DFT results

Task: estimate the HSE06@PBE result for Cd2ZnHgS4 (Pc) (2 + 2 superlattice).
Answer: calculated Eg 1.7 eV

Q: What does r²SCAN give for SiGeO4 (I-4) (1 + 1 superlattice)?
A: The mean atomic volume is 15 Å^3/atom.

Q: What does AM05 give for ZnSbP (R3m, #160)?
A: The mean atomic volume is 20 Å^3/atom.

Q: What does MACE-MPA-0 (machine-learned potential) give for SnS₂ (tin sulfide) (I4̄2d, #122)?
A: The mean atomic volume is 30 Å^3/atom.

Task: estimate the PBEsol result for Ge4SeSTe2 (Pm) (1 + 1 superlattice).
Answer: median ħω of optical transitions 2.389 eV

Task: estimate the r²SCAN result for CsKBa₂Sb₂ (cesium potassium barium antimonide) (P3̄m1, #164) (m/n superlattice, m = 1, n = 1).
Answer: electron effective mass 0.40 m₀

Q: What does r²SCAN give for TiNb intermetallic (P3̄m1, #164) (m/n superlattice, m = 2, n = 2)?
A: The mean atomic volume is 18 Å^3/atom.

Q: What does MACE-MPA-0 (machine-learned potential) give for LaBrClI (P1̄, #2) (m/n superlattice, m = 2, n = 2)?
A: The mean atomic volume is 33 Å^3/atom.